crystal  symmetry  functional  work of adhesion to MgO(001) by r2SCAN [J/m²]  energy of the interface with MgO(001) by r2SCAN [J/m²]  wetting ratio with MgO(001) by r2SCAN
WTa₃  Immm  DFT-r2SCAN  0.65  3.25  0.12